DFT results

With r2SCAN+rVV10, we obtain for the (110) Zr5NiZn4 surface (space group P4/mmm) (film 9.2 angstroms in thickness) a surface energy of 1.97 J/m^2.

With HSE06, we obtain for the (100) La2SbTe3 surface (space group P4/nmm) (film 4.4 angstroms in thickness) (remark: doubtful: it includes the strain energy of another functional's geometry) a surface energy of 0.50 J/m^2.